monoclinic SnB2O5 (space group C2) by DFT (r2SCAN) → calculated energy gap 4.16 eV